GGA-PBEsol run on CdZnPtPd3 (No. 139) finished: volume = 15.0 Å³/atom
GGA-PBEsol run on Pt5V4Nb (No. 123) finished: volume = 14.2 Å³/atom
PET-OMAD-S (machine-learned potential) run on SnAu3Sc4 (No. 12) finished: volume = 19.6 Å³/atom
HSE run on GaAlCu2S4 (No. 5) finished: volume = 18.8 Å³/atom
PET-OMat-S (machine-learned potential) run on Ni6In2SnSb (P-6m2) finished: volume = 15.8 Å³/atom
GGA-PBEsol run on GaIn3Pt4 (No. 69) finished: volume = 16.8 Å³/atom
r2SCAN+SOC run on AlWTaTi (No. 216) finished: volume = 16.3 Å³/atom
r2SCAN+SOC run on Al3ZnNb2 (No. 194) finished: volume = 15.4 Å³/atom